Computed values

compound & symmetry & case & functional & DOS within ~0.2 eV of E$_F$ [states/eV per atom] \\
\hline
La$_2$O$_6$RuTi & P4/mmm & pressurized to 6 GPa & SCAN & 0.249 \\